γ-BIBO in P21/c, #14, Pb atom occupying a Bi lattice site, defect formation energy minimized over growth conditions
functional: r2SCAN with HSE06 band edges
formation energy in the +1 charge state with the Fermi level at the valence band maximum: 0.84 eV
formation energy in the 0 charge state with the Fermi level at the valence band maximum: 1.58 eV
formation energy in the -1 charge state with the Fermi level at the valence band maximum: 2.71 eV

Sn3GeTe4 in P4/mmm, (100) surface, ending in Sn2Te2 over SnGeTe2 and, on the other side, ending in SnGeTe2 over Sn2Te2
functional: r2SCAN+rVV10
mean surface energy γ: 0.42 J m⁻²
mean tensile surface stress averaged over in-plane directions: 0.5 N/m

triclinic Te2O3F2 in P-1, #2, F on the O site, Wyckoff site 2i, x = 0.14, y = 0.68, z = 0.07
functional: r2SCAN+rVV10 with HSE06 band edges
remark: further charges may be stable
free-to-bound emission linewidth at 300 K (hole capture in charge state -1): 0.76 eV

rhombohedral Sr-Pt-Al compound SrPt2Al(0001) surface in R-3m, #166, terminated by a half layer of Al over Sr
functional: DFT-r2SCAN
workfunction: 2.43 eV

monoclinic MnSnBr4 (manganese tin bromide) in C2/m, #12
functional: r2SCAN+U+rVV10
1L electron affinity: 3.47 eV
monolayer thickness t (top to bottom atomic plane): 3.25 Å
basal spacing of the crystal: 6.26 Å
shortest interlayer contact: 3.76 Å

ordered inverse spinel magnesium gallium oxide in P4122, #91, Al atom occupying a Mg lattice site
functional: DFT-HSE06
remark: further charges may be stable
donor level (+1/0) above E_v: 4.71 eV
donor level (+1/0) below E_c: 0.04 eV

tetragonal uranium nitride bromide (UNBr) in P4/nmm, #129, (001) face, terminated by Br over U
functional: r2SCAN+rVV10
change in distance of the outermost Br atoms from the slab midplane on relaxation: 0.09 Å

orthorhombic La-Ni-In compound LaNiIn4 in Cmcm, #63, neutral In monovacancy, Wyckoff 4a, (x, y, z) = (0, 0, 0), In-rich chemical potentials
functional: DFT-r2SCAN
energy of formation with atoms fixed at their unrelaxed positions: 1.18 eV
net moment change: 0.0 μB